Calculated properties

Mo1 Nb1 S5 Se3 Sn2 (Cm) by PET-OMat-S (machine-learned potential) (remark: doubtful: it includes the strain energy of another functional's geometry) => energy of mixing ΔE$_{mix}$ (reference states: Nb$_2$Sn$_2$S$_5$Se$_3$ and Mo$_2$Sn$_2$S$_5$Se$_3$, both in space group Cm) -2.369 meV/atom